compound  space group  system  theory  remark  ΔE_sub [eV]
GaBP2  R3m  Cd substituting for Ga, 1 in 7  r2SCAN+D3(BJ)  -  2.01
ZnCdSiO4  I212121  nitrogen substitutional on oxygen (site 2 of 2), 1/16 substitution  PBEsol+D3(BJ)  doubtful: it includes the strain energy of another functional's geometry  4.27